HSE06 predicts that GaGeTe3 in Cmc2_1 has a calculated band gap including spin-orbit coupling of 0.00 eV.